At the DFT-r2SCAN level, a neutral Ge vacancy in SnGe (F-43m) (32-atom cell) shows a density of electronic states g(E) within roughly 0.4 eV on either side of the Fermi level of 0.228 states/eV per atom.